First-principles data

At the LAK ΔSCF on r2SCAN geometries level, a Zn atom (neighbours O at 2.04, 2.04, 2.06, 2.25 and 2.30 Å; nearest metal In at 3.01 Å; 2.76 Å from the defect) at interstitial H (charge +1; as a hydroxyl; nearest metals Zn at 2.4 Å, In at 2.7 Å, In at 2.7 Å, Zn at 2.8 Å and In at 2.9 Å) in amorphous In-Zn oxide (In:Zn = 2:1) (remark: not checked against measurements; a learned potential made the glass; includes a lasting rearrangement of the glass; without the cell's charged background, about 0.2 eV higher per unit of positive charge) shows a Zn 2p BE shift vs. mean Zn BE of the defect-free film of 0.40 eV.

At the r2SCAN ΔSCF level, a Zn atom (neighbours O at 1.96, 2.09 and 2.18 Å; H at 1.54 Å; nearest metal Ga at 3.07 Å; 1.54 Å from the defect) at interstitial H (charge -1; as H on metal; nearest metals Zn at 1.5 Å, Ga at 2.5 Å, Ga at 2.7 Å, In at 2.9 Å and Ga at 3.0 Å) in amorphous InGaZnO4 (cooled at 3 K/ps) (remark: not checked against measurements; a learned potential made the glass; usually not the lowest form at this charge; includes a lasting rearrangement of the glass; without the cell's charged background, about 0.2 eV higher per unit of positive charge) shows a Zn 2p BE shift vs. mean Zn BE of the defect-free film of 0.05 eV.

At the LAK ΔSCF on r2SCAN geometries level, a Zn atom (with a share of the trapped electrons; neighbours O at 1.96, 1.96 and 2.05 Å; nearest metal In at 2.74 Å; 2.91 Å from the defect) at interstitial H (charge -1; as a hydroxyl; nearest metals Zn at 2.3 Å, Ga at 2.5 Å, Zn at 2.6 Å, In at 2.8 Å and Zn at 2.9 Å) in amorphous mixed oxide of indium, gallium and zinc in the atomic proportions 4:2:3 (remark: not checked against measurements; a learned potential made the glass; it may ionize in a larger cell; metals trap two of the electrons, and in HSE06 such forms are almost never as stable as charge +1; includes a lasting rearrangement of the glass; without the cell's charged background, about 0.2 eV higher per unit of positive charge) shows a Zn 2p BE shift vs. mean Zn BE of the defect-free film of -0.48 eV.

At the HSE06 ΔSCF on r2SCAN geometries level, a Zn atom (neighbours O at 1.98, 1.98 and 2.06 Å; H at 1.64 Å; nearest metal Zn at 2.88 Å; 1.64 Å from the defect) at an O vacancy holding two H (charge 0; as two H on metals; the missing O was bonded to 1 In and 3 Zn; nearest metals Zn at 2.1 Å, Zn at 2.1 Å, Zn at 2.3 Å, In at 2.3 Å and Zn at 3.2 Å) in non-crystalline In-Zn oxide of metal composition In:Zn = 1:3 (remark: not checked against measurements; a learned potential made the glass) shows a Zn 2p BE shift vs. mean Zn BE of the defect-free film of 0.34 eV.